Simulation summary

Compound  Symmetry  Theory  Result
monoclinic lithium hexafluorotitanate(III)  -  r2SCAN+U  separation of the two highest valence bands in the VBM spin channel 0.00 eV
Rb2Mn(SO4)2·6H2O  P21/c  r2SCAN+U  separation of the two highest valence bands in the VBM spin channel 0.00 eV; E_VBM − E_VBM(opposite spin) 1.48 eV
BaGd2O5Pt  P4/mbm  r²SCAN  separation of the two highest valence bands in the VBM spin channel 0.03 eV
AgF8Li2Tc  Cmmm  r²SCAN  separation of the two highest valence bands in the VBM spin channel 0.00 eV
AcCe2S8U  Pmmm  r²SCAN  separation of the two highest valence bands in the VBM spin channel 0.36 eV
FeGa2Se4  I-4  r²SCAN  separation of the two highest valence bands in the VBM spin channel 0.78 eV
BiCrO3  Pnma  r2SCAN+U  separation of the two highest valence bands in the VBM spin channel 0.00 eV
AlFeNa2O12Si4  C2  r2SCAN+U  separation of the two highest valence bands in the VBM spin channel 0.10 eV